film of hexagonal ZrB$_2$(0001) on cubic CoSi$_2$(111) by r²SCAN+rVV10 => work of separation W$_{sep}$ 4.24 J/m2, smallest cross-interface atomic separation 2.57 Å, contact potential difference -0.55 eV
P42/ncm AuBr(001) on I4/mmm Ca4Sb2O(001) by r²SCAN+rVV10 => work of separation W$_{sep}$ 0.30 J/m2, smallest cross-interface atomic separation 3.18 Å, interface dipole Δ 0.28 eV
film of hexagonal ZrTe(10$\bar{1}$0) on tetragonal ZrSiSe(001) by r²SCAN+rVV10 => work of separation W$_{sep}$ 0.28 J/m2, smallest cross-interface atomic separation 3.60 Å, contact potential difference -0.30 eV
film of orthorhombic W$_2$C(101) on orthorhombic ZrGe(001) by r²SCAN+rVV10 => work of separation W$_{sep}$ 3.66 J/m2, smallest cross-interface atomic separation 2.35 Å, contact potential difference 0.40 eV
film of tetragonal Nb$_3$Si$_2$(100) on trigonal BaMg$_2$P$_2$(10$\bar{1}$1) by r²SCAN+rVV10 (remark: this method failed a lab check: work of separation) => work of separation W$_{sep}$ 1.63 J/m2
film of tetragonal Pb$_2$ZrTiO$_6$(110) [perovskite (100)] on cubic GaAs(100) by r²SCAN+rVV10 => work of separation W$_{sep}$ 1.24 J/m2, smallest cross-interface atomic separation 1.89 Å, interface dipole Δ -1.03 eV
Fd-3m ZrW2(110) on Pnma NdRhO3(100) by r²SCAN+rVV10 (remark: this method failed a lab check: work of separation) => work of separation W$_{sep}$ 5.23 J/m2
film of trigonal BaSb$_2$O$_6$(10$\bar{1}$2) on cubic SrMnO$_3$(100) by r²SCAN+rVV10 => work of separation W$_{sep}$ 1.77 J/m2, smallest cross-interface atomic separation 1.92 Å, interface dipole Δ -0.74 eV
film of cubic CdSe(110) on orthorhombic CaPtO$_3$(110) by r²SCAN+rVV10 => work of separation W$_{sep}$ 1.08 J/m2, smallest cross-interface atomic separation 2.12 Å, interface dipole Δ -0.51 eV
film of orthorhombic ZrTe$_5$(010) on hexagonal Tc(10$\bar{1}$0) by r²SCAN+rVV10 => work of separation W$_{sep}$ 1.98 J/m2, smallest cross-interface atomic separation 2.61 Å, contact potential difference 0.06 eV
film of hexagonal Ti$_2$AlN(0001) on orthorhombic La$_2$TiO$_5$(001) by r²SCAN+rVV10 (remark: this method failed a lab check: work of separation) => work of separation W$_{sep}$ 2.30 J/m2
I41/a BaWO4(001) on R-3m RbLuO2(0001) by r²SCAN+rVV10 => work of separation W$_{sep}$ 0.21 J/m2, smallest cross-interface atomic separation 3.05 Å, interface dipole Δ 0.82 eV
film of cubic PbSe(100) on hexagonal Sc$_2$O$_2$S(0001) by r²SCAN+rVV10 => work of separation W$_{sep}$ 0.45 J/m2, smallest cross-interface atomic separation 2.80 Å, interface dipole Δ -0.07 eV
film of cubic GaSb(100) on orthorhombic BaTiO$_3$(100) by r²SCAN+rVV10 => work of separation W$_{sep}$ 0.79 J/m2, smallest cross-interface atomic separation 1.98 Å, interface dipole Δ 0.59 eV
film of rhombohedral Bi(01$\bar{1}$2) on hexagonal Hf(0001) by r²SCAN+rVV10 => work of separation W$_{sep}$ 2.48 J/m2, smallest cross-interface atomic separation 3.03 Å, contact potential difference -0.52 eV
film of orthorhombic AlInN$_2$(010) [wurtzite (10-10)] on rhombohedral MgB$_9$N(0001) by r²SCAN+rVV10 => work of separation W$_{sep}$ 2.37 J/m2, smallest cross-interface atomic separation 1.46 Å, interface dipole Δ -0.65 eV